Calculated properties

According to a search for hops corrected in HSE06 (with a learned potential, which alone relaxed some or all structures), Rb2LiScCl6 (rubidium lithium scandium chloride) in Fm-3m has a Cl vacancy migration barrier along the lowest-energy path (HSE06) of 0.668 eV.